* Mg$_{4}$Te$_{3}$S (Pmn2$_{1}$), T = 300 K: r2SCAN+rVV10 cubic anharmonic force as a percentage of the harmonic force at classical thermal displacements 22, percent of heat-carrying phonon scattering due to four-phonon processes 16, off-diagonal contribution to lattice thermal conductivity in percent 1
* SrZrP$_{2}$O$_{8}$ (P$\bar{1}$), T = 300 K: r2SCAN cubic anharmonic force as a percentage of the harmonic force at classical thermal displacements 13, percent of heat-carrying phonon scattering due to four-phonon processes 13, off-diagonal contribution to lattice thermal conductivity in percent 21